Simulation summary

| crystal | system | functional | remark | tensile (+) or compressive (−) surface stress along the cell's 5.01 Å axis [N/m] | surface stress σ_s perpendicular to the 5.01 Å cell vector (negative if compressive) [N/m] | abs. shear surface stress (along the 5.01 Å cell axis) [N/m] |
|---|---|---|---|---|---|---|
| Pca2_1 HfO₂ (001) slab in vacuum (3 cation layers) | polar axis c, with 2 H2O taken up on each face and 1 × (H⁺ taken off on the positive face and H⁺ added on the negative face) per 26 Å² cell | r2SCAN+rVV10 | not checked against measurements | -0.11 | -1.48 | 0.99 |